Laves phase Bi2K, +1.2% biaxial strain in the (001) plane by PBE+D3(BJ) (remark: doubtful: the k-mesh, or the interpolation on it, may be too coarse) → mean atomic volume 35 A^3/atom